Computed values

r2SCAN+rVV10 on r2SCAN geometries gives cleavage through a sheet of Os on Ru sites in the (0001) plane of hexagonal Ru (P6<sub>3</sub>/mmc, hexagonal) (1 Os per 4 primitive in-plane unit cells (planar density 3.95 × 10¹⁴ cm⁻²), electrically neutral cell, fracture plane between layers initially 2.13 Å apart) (remark: the same calculation in r2SCAN missed its lab check) a change in relaxed work of separation per Os atom (bulk-to-surface segregation energy, negative if embrittling) of 0.16 eV and a relative change in relaxed W<sub>sep</sub> vs. the pure crystal of 1.6 %.